Simulation summary

At the PET-MAD-S 1.6 (machine-learned potential) level, NaTaN₂ (I-42d, no. 122) shows a frequency of the lowest Γ-point optical mode (negative values denote imaginary frequencies) of 132.1 1/cm.
At the r2SCAN+SOC level, ordered In₀.₆Al₀.₄As₀.₆Sb₀.₄ (R3m, no. 160) shows a V/N of 28.8 Å³ per atom.
According to rev-vdW-DF2, ScNiSi (P-62m, no. 189) has a heat of formation of -0.81 eV per atom.
At the MACE-MPA-0 (machine-learned potential) level, Cu₃Al (I4/mmm, no. 139) (remark: without LO-TO splitting) shows a highest phonon wavenumber at q = 0 (without LO–TO splitting) of 285 1/cm.